substitutional N at the O site in amorphous In2O3, at an O site originally bonded to In at 2.10 Å, In at 2.18 Å, In at 2.21 Å, In at 2.22 Å | HSE06 (relaxed in HSE06) (remark: a learned potential made the glass; not checked against measurements, and a related check on crystals missed; one site in one model) | reaction energy of filling the O vacancy (negative if favourable) (from ½N2, charge +2 when empty and -1 when filled, Fermi level at the conduction band minimum) 2.45 eV